Computed values

r²SCAN predicts that Ga_Ge (next to 6 Ni and 3 Pd) in PdNiGe (P31m) (1-in-9 replacement) has a substitution energy of 0.13 eV.

PBEsol+D3(BJ) gives O_N (site 3 of 8) in InGa4Al3N8 (Pm) (1-in-16 replacement) (remark: doubtful: it includes the strain energy of another functional's geometry) a substitution energy of -0.77 eV.

PBEsol gives Cd_Ca in CaHf3N4 (P6_3/mmc) (1-in-6 replacement) a substitution energy of 3.47 eV.

PBEsol gives Sc substituting for Zr in Hf3Zr3FeBi2 (P31m) (1 in 9) a substitution energy of -0.18 eV.

PET-OMat-S (machine-learned potential) predicts that Zn substituting for Cr (4-fold site) in CuCr5Se8 (I-4m2) (1 in 10) has a substitution energy of -1.04 eV.

r²SCAN gives Mn_Nb in Cr3Si-type Nb3Rh (1-in-24 replacement) a substitution energy of 0.41 eV.

vdW-DF2 predicts that Nb_Ta in Ba3CaTa2O9 (P-3m1) (1-in-6 replacement) (remark: doubtful: it includes the strain energy of another functional's geometry) has a substitution energy of 0.57 eV.

HSE06 predicts that Sb substituting for Ti in SrTiO3 (Imma) (1 in 6) (remark: doubtful: it includes the strain energy of another functional's geometry) has a substitution energy of 6.99 eV.

PET-OMat-S (machine-learned potential) predicts that P_B in LuFe4B (P6/mmm) (1-in-6 replacement) has a substitution energy of -0.64 eV.

rMS-RPBEl gives Rh_Mg in wurtzite MgTe (1-in-18 replacement) (remark: doubtful: it includes the strain energy of another functional's geometry) a substitution energy of 3.26 eV.

r²SCAN gives Hf substituting for Ta in CsB2TaO6 (Pmn21) (1 in 4) (remark: doubtful) a substitution energy of 1.15 eV.

HSE06 gives Br_C in V2AlC MAX phase (1-in-8 replacement) (remark: doubtful: it includes the strain energy of another functional's geometry) a substitution energy of 6.24 eV.

r²SCAN predicts that Cl_S in Hf4SeS (P-6m2) (1-in-4 replacement) has a substitution energy of 1.93 eV.

LDA gives Bi_Sn in Au7Ag3Sn2 (P2/m) (1-in-4 replacement) (remark: doubtful: it includes the strain energy of another functional's geometry) a substitution energy of 0.49 eV.

PET-MAD-S 1.6 (machine-learned potential) gives Ca_Sr in SrMg2Bi2 (P-1) (1-in-5 replacement) a substitution energy of 0.52 eV.

r²SCAN gives Mo_V (next to 1 Rh and 13 V) in V7Rh (I4/mmm) (1-in-28 replacement) a substitution energy of -0.10 eV.

PBEsol predicts that Ge_In in Y6PtIn2 (P-62m) (1-in-6 replacement) has a substitution energy of -0.75 eV.

r²SCAN gives Mn_Ge (site 2 of 3) in wollastonite-type CaGeO3 (1-in-6 replacement) a substitution energy of 0.80 eV.

PET-OMat-S (machine-learned potential) predicts that As_Ge in CuAl2-type FeGe2 (1-in-16 replacement) has a substitution energy of 0.10 eV.

MS-PBEl predicts that Sc_V in WVS4 (P-3m1) (1-in-6 replacement) (remark: doubtful: it includes the strain energy of another functional's geometry) has a substitution energy of -0.14 eV.

MACE-MPA-0 (machine-learned potential) gives Sb_Ge (5-fold site) in Ca2Ir4ZnGe3 (C222) (1-in-9 replacement) a substitution energy of 0.55 eV.

HSE06 gives Ba substituting for Ca in CaYPd4In2 (P-6m2) (1 in 4) a substitution energy of 0.63 eV.

SCAN+rVV10 predicts that Bi_Ge (5-fold site) in La3Pd4Ge4 (C2/m) (1-in-12 replacement) (remark: doubtful: it includes the strain energy of another functional's geometry) has a substitution energy of 0.76 eV.

LDA predicts that Te substituting for Se in Ga2SSe2 (Imm2) (1 in 18) (remark: doubtful: it includes the strain energy of another functional's geometry) has a substitution energy of 0.61 eV.

MS0 predicts that I substituting for Se (next to 1 Nb and 2 Zr) in a sheet of Zr2NbSe6 (1 in 18) (remark: doubtful: it includes the strain energy of another functional's geometry) has a substitution energy of 0.29 eV.

r²SCAN gives Br_Cl (next to 1 Na and 1 Sc) in NaScIn2Cl6 (R3) (1-in-18 replacement) a substitution energy of 0.43 eV.

HSE06 gives a B substitutional on Cu in stannite SnHgCu2Te4 (1 in every 8 substituted) (remark: doubtful: it includes the strain energy of another functional's geometry) a substitution energy of 3.55 eV.

SevenNet-l3i5 (machine-learned potential) gives Ge_Ga (14-fold site) in MnCo4Ga3 (R-3m) (1-in-12 replacement) a substitution energy of 0.06 eV.

PET-OMat-S (machine-learned potential) gives Al_Ge in Ag2In2GeSe6 (Cc) (1-in-4 replacement) a substitution energy of -0.94 eV.

PET-OMat-S (machine-learned potential) gives Ge_In in Ba2In2O5 (C2/c) (1-in-8 replacement) a substitution energy of -0.60 eV.

r2SCAN+D3(BJ) gives O substituting for B (6-fold site) in ZrIr3B4 (P63/m) (1 in 16) a substitution energy of 0.49 eV.

HSE06 gives Pt_Ag in Ba4Ag2Ga (R-3m) (1-in-8 replacement) a substitution energy of -1.15 eV.